First-principles data

formula  space group  case  functional  remark  result
Be2Si2AsP3  C2  interstitial H  r2SCAN, against HSE06's band edges  -  defect donor level below the conduction band edge 0.52 eV; ionization energy of the deepest defect level, measured from the nearer band edge 0.52 eV; acceptor energy level EA measured from the top of the valence band 1.16 eV; ΔE_form(H_i, q = +1) at the VBM 0.97 eV
guanajuatite (Bi2Se3)  -  P atom occupying a Se lattice site  r2SCAN+rVV10, against HSE06's band edges  -  defect donor level below the conduction band edge 0.74 eV; acceptor energy level EA measured from the top of the valence band 0.79 eV; ionization energy of the deepest defect level, measured from the nearer band edge 0.74 eV
pyrite-type PtN2  -  Mo atom occupying a Pt lattice site  r2SCAN, against HSE06's band edges  -  defect donor level below the conduction band edge 2.02 eV; acceptor energy level EA measured from the top of the valence band 0.69 eV; ionization energy of the deepest defect level, measured from the nearer band edge 0.69 eV
ordered Mg0.5Cd0.5Te  P-4m2  Bi atom occupying a Te lattice site  r2SCAN+rVV10, against HSE06's band edges  -  defect donor level below the conduction band edge 1.94 eV; acceptor energy level EA measured from the top of the valence band 0.93 eV; ionization energy of the deepest defect level, measured from the nearer band edge 0.93 eV
Ag2CdGeS4  Pna21  Cr atom occupying a Ge lattice site  r2SCAN, against HSE06's band edges  -  defect donor level below the conduction band edge 1.54 eV; acceptor energy level EA measured from the top of the valence band 1.60 eV; ionization energy of the deepest defect level, measured from the nearer band edge 0.46 eV
La3Ga5O12  Ia-3d  Cr atom occupying a Ga lattice site  r2SCAN, against HSE06's band edges  -  defect donor level below the conduction band edge 3.00 eV; ionization energy of the deepest defect level, measured from the nearer band edge 1.77 eV
LaBiO3  R3c  Bi on the La site  r2SCAN, against HSE06's band edges  -  defect donor level below the conduction band edge 3.39 eV; acceptor energy level EA measured from the top of the valence band 3.05 eV; ionization energy of the deepest defect level, measured from the nearer band edge 1.34 eV
Ba2Si5N8  Pmn21  interstitial Be  r2SCAN, against HSE06's band edges  -  defect donor level below the conduction band edge 1.19 eV; ionization energy of the deepest defect level, measured from the nearer band edge 1.19 eV
ordered Mg0.5Zn0.5Se  P-4m2  Ge atom occupying a Se lattice site  r2SCAN+rVV10, against HSE06's band edges  -  defect donor level below the conduction band edge 1.92 eV; acceptor energy level EA measured from the top of the valence band 1.66 eV; ionization energy of the deepest defect level, measured from the nearer band edge 1.28 eV
HgCd2S3  Cc  Ge atom occupying a S lattice site  r2SCAN+rVV10, against HSE06's band edges  -  defect donor level below the conduction band edge 0.51 eV; acceptor energy level EA measured from the top of the valence band 1.24 eV; ionization energy of the deepest defect level, measured from the nearer band edge 0.51 eV
orthorhombic LuAlO3  -  interstitial Li  r2SCAN, against HSE06's band edges  -  defect donor level below the conduction band edge 1.12 eV; ionization energy of the deepest defect level, measured from the nearer band edge 1.12 eV
GeSe2  Fdd2  Mn atom occupying a Ge lattice site  r2SCAN+rVV10, against HSE06's band edges  -  defect donor level below the conduction band edge 2.34 eV; acceptor energy level EA measured from the top of the valence band 1.09 eV; ionization energy of the deepest defect level, measured from the nearer band edge 1.09 eV; defect PL peak position 1.14 eV; classical capture barrier 1.26 eV
Zn2SiO4 phase IV  -  interstitial Na  a hydrogen-like model (on r2SCAN's band mass)  a hydrogen-like estimate  defect donor level below the conduction band edge 0.08 eV; ionization energy of the deepest defect level, measured from the nearer band edge 0.08 eV
Ag2CdSnSeS3  Cm  Cr atom occupying an Ag lattice site  r2SCAN+rVV10, against HSE06's band edges  -  defect donor level below the conduction band edge 0.18 eV; ionization energy of the deepest defect level, measured from the nearer band edge 0.18 eV; defect PL peak position 0.78 eV; classical capture barrier 0.88 eV
HgCdTeS  R3m  interstitial Cl  r2SCAN+rVV10, against HSE06's band edges  -  defect donor level below the conduction band edge 0.09 eV; acceptor energy level EA measured from the top of the valence band 0.22 eV; ionization energy of the deepest defect level, measured from the nearer band edge 0.09 eV
beta-V2O5  -  Mn atom occupying a vanadium lattice site  r2SCAN+rVV10, against HSE06's band edges  -  defect donor level below the conduction band edge 1.70 eV; ionization energy of the deepest defect level, measured from the nearer band edge 1.19 eV; defect PL peak position 1.20 eV; classical capture barrier 0.72 eV